Calculated properties

At the r2SCAN level, orthorhombic Nb3NiC [Cmcm] shows a ⟨V_Bader⟩(Nb) of 14.3 Å3, a ⟨V_Bader⟩(Ni) of 16.5 Å3 and a ⟨V_Bader⟩(C) of 11.3 Å3. At the r2SCAN level, rhombohedral TlPb4Sb3O13 [R3m] shows a ⟨V_Bader⟩(Tl) of 15.4 Å3, a ⟨V_Bader⟩(Pb) of 21.8 Å3, a ⟨V_Bader⟩(Sb) of 9.0 Å3 and a ⟨V_Bader⟩(O) of 13.5 Å3. At the r2SCAN level, hP16-WB3 [P63/mmc] shows a ⟨V_Bader⟩(W) of 11.9 Å3 and a ⟨V_Bader⟩(B) of 8.2 Å3. At the r²SCAN+U level, triclinic dicobalt diphosphate [P-1] shows a ⟨V_Bader⟩(Co) of 9.9 Å3, a ⟨V_Bader⟩(P) of 2.7 Å3 and a ⟨V_Bader⟩(O) of 13.4 Å3. At the r²SCAN+U level, rhombohedral K6NpO6 [R-3] shows a ⟨V_Bader⟩(K) of 20.0 Å3, a ⟨V_Bader⟩(Np) of 14.4 Å3 and a ⟨V_Bader⟩(O) of 17.3 Å3. At the r²SCAN+rVV10 level, monoclinic K3AuSe13 [P2/c] shows a ⟨V_Bader⟩(K) of 21.1 Å3, a ⟨V_Bader⟩(Au) of 24.8 Å3 and a ⟨V_Bader⟩(Se) of 30.8 Å3. According to r2SCAN, tetragonal BaLa2Ag3 [P4/mmm] has a ⟨V_Bader⟩(Ba) of 30.1 Å3, a ⟨V_Bader⟩(La) of 25.0 Å3 and a ⟨V_Bader⟩(Ag) of 32.7 Å3. According to r2SCAN, Y5Co2Ag2 [P-1] has a ⟨V_Bader⟩(Y) of 18.0 Å3, a ⟨V_Bader⟩(Co) of 27.0 Å3 and a ⟨V_Bader⟩(Ag) of 33.9 Å3.